Compound & Space group & System & Theory & DOS within ~0.2 eV of EF [states/eV per atom] \\
\hline
SnHgCu2Se3Te & Cm, no. 8 & under biaxial strain of -0.5% in the (010) plane & MS-PBEl & 0.074 \\